Crystal; Case; Functional; Remark; Result
amorphous Ga2O3; "Ga atom (bonded to 4 O; 3.80 Å from the defect) at an O vacancy holding one H (charge +1; as H on metal; the missing O was bonded to 3 Ga; nearest metals Ga at 1.7 Å, Ga at 2.0 Å, Ga at 2.0 Å, Ga at 2.9 Å and Ga at 3.1 Å)"; r2SCAN; "such values missed their lab check; a learned potential made the glass; the sign means little, as η is near 1"; "quadrupole coupling C_Q of ⁷¹Ga -2.8 MHz; field-gradient asymmetry η 0.93"
the reaction SiCl4* → SiCl3* + Cl* on Ni/Si-terminated NiSi(111) precovered with 2.6 Si per nm²; 1.16 nm² cell; harmonic transition-state theory on RPBE//rev-vdW-DF2; "may be too fast, as any rise to the separated fragments isn't counted; the reactant is unbound in this method, so this means little"; "log10 of the forward rate constant in s⁻¹ (200 °C) 3.1; log10 of the forward rate constant in s⁻¹ (300 °C) 4.7; log10 of the forward rate constant in s⁻¹ (400 °C) 5.8"